monoclinic HfO2 (P21/c), Ta on Hf's site next to Y on Hf's site, charge -1, spin 1/2, about C1 symmetry, nucleus: Ta with 7 O at 2.00 to 2.24 Å, part of the defect and with the most spin / r2SCAN on HSE06 geometries / net spin on the atom (in its Voronoi cell) 0.639 electrons
3C-SiC (F-43m), Rh on Si's site, 3C polytype, charge 0, spin 1/2, about C3v symmetry, nucleus: Si with 4 C at 1.86 to 1.89 Å, 3.1 Å from the atom with the most spin, mean of 3 alike / DD-PBE0 on HSE06 geometries / net spin on the atom (in its Voronoi cell) 0.011 electrons